First-principles data

SrYON (Pbcm, orthorhombic) by r2SCAN shifted to the HSE06 gap → RI (long-wavelength limit) 2.12, high-frequency dielectric constant ε∞ 4.50, RI at 589 nm 2.25, long-wavelength birefringence 0.045, optical birefringence at 589 nm 0.115, photon energy hν at the 1 per micron onset of direct absorption 2.48 eV